First-principles data

Calculations on the (001) surface of CsAuSe3 [C2/c] (10.6 Å film) with DFT-LDA yield a valence band maximum below the vacuum level of 4.90 eV.
With GGA-PBEsol, we obtain for the (101) surface plane of tetragonal PdSe [P4₂/mmc] (6.3 Å thick layer) a valence band maximum below the vacuum level of 5.22 eV.
With HSE, we obtain for the (101) surface plane of tetragonal HfO₂ (5.8 Å thick layer) a valence band maximum below the vacuum level of 7.56 eV.
Calculations on the (11-20) surface plane of trigonal ordered Cs₀.₅Na₂.₅Bi [P3m1] (5.4 Å thick layer) with r²SCAN yield a valence band maximum below the vacuum level of 2.45 eV.
As measured, SnO (P4/nmm) has an ionisation energy of 4.65 eV (film, p-type, measured in air, photoelectron spectroscopy in air). Calculations on a 2D form of orthorhombic SnO [Pca2₁] (layer number N = 1) with r2SCAN+rVV10 yield a valence band maximum below the vacuum level of 5.63 eV.
With revTPSS, we obtain for a 2D form of orthorhombic TiS₃ [Cmcm] (layer number N = 1) a valence band maximum below the vacuum level of 5.32 eV.
With HISS, we obtain for a 2D form of monoclinic CaMnCl₆ [C2] (2-layer stack) a valence band maximum below the vacuum level of 9.29 eV.
With vdW-DF3-opt2, we obtain for the (11-20) surface plane of trigonal Ca₂TeCl₂ [P-3m1] (9.0 Å thick layer) a valence band maximum below the vacuum level of 4.94 eV.
Calculations on a sheet of SnGeSe2 [P21/c] (1 layer) with r2SCAN+rVV10 yield a valence band maximum below the vacuum level of 4.79 eV.
With DFT-LDA, we obtain for the (100) surface plane of monoclinic Pb₄AsI₅ [C2/m] (9.6 Å thick layer) a valence band maximum below the vacuum level of 4.89 eV.
Calculations on the (010) surface plane of monoclinic Ca₄PBr₅ [C2/m] (6.2 Å thick layer) with MGGAC yield a valence band maximum below the vacuum level of 4.31 eV.
With r²SCAN, we obtain for the (100) surface plane of orthorhombic Ba₂HgAsBi [Cmc2₁] (7.2 Å thick layer) a valence band maximum below the vacuum level of 3.57 eV.
Calculations on the (101) surface plane of tetragonal RbCaF₃ [P4/mbm] (14.5 Å thick layer) with HISS yield a valence band maximum below the vacuum level of 9.79 eV.
With HSE, we obtain for the (100) surface plane of orthorhombic KAuO₂ [Cmcm] (4.3 Å thick layer) a valence band maximum below the vacuum level of 4.46 eV.
Calculations on the (010) surface of TlCuTiTe3 [P21/m] (3.9 Å film) with r²SCAN yield a valence band maximum below the vacuum level of 5.50 eV.
With r2SCAN+rVV10, we obtain for the (001) surface plane of tetragonal Na₂CdSiSe₄ [I-42m] (9.9 Å thick layer) a valence band maximum below the vacuum level of 5.83 eV.
Calculations on the (11-20) surface plane of trigonal CsHgBiF₆ [P312] (6.2 Å thick layer) with GGA-PBEsol yield a valence band maximum below the vacuum level of 7.26 eV.
Calculations on the (110) surface of Mn2As2O7 [C2/m] (5.2 Å film) with HLE17 (remark: not the ground state) yield a valence band maximum below the vacuum level of 8.62 eV.
With HSE, we obtain for the (010) surface plane of monoclinic ordered Rb₀.₄Na₀.₆Br [C2/m] (6.7 Å thick layer) a valence band maximum below the vacuum level of 6.19 eV.
Calculations on the (010) surface plane of orthorhombic CdSiN₂ [Pna2₁] (16.7 Å thick layer) with DFT-LDA yield a valence band maximum below the vacuum level of 5.92 eV.
With TASK, we obtain for the (110) surface plane of cubic NaCaCoH₆ [F-43m] (9.8 Å thick layer) a valence band maximum below the vacuum level of 4.57 eV.
With rev-vdW-DF2, we obtain for the (010) surface of Pb3Zn2S5 [C2/m] (6.1 Å film) a valence band maximum below the vacuum level of 5.11 eV.
Calculations on the (100) surface plane of monoclinic Ba₂Cu₂Cd₂S₅ [C2/m] (6.6 Å thick layer) with HISS+SOC yield a valence band maximum below the vacuum level of 4.39 eV.
With EV93, we obtain for the (100) surface plane of monoclinic BiAs₃Se₆ [P2₁/m] (21.9 Å thick layer) a valence band maximum below the vacuum level of 4.81 eV.